BaMn3(P2O7)2 [P21/c], at 600 K | r2SCAN+U | intragrain lattice thermal conductivity along a for a grain size of 100 nm: 1.4 W/m·K | κL ∥ b (within one 100 nm grain): 1.1 W/m·K | lattice thermal conductivity κL of an individual 100 nm crystallite along the c axis: 1.3 W/m·K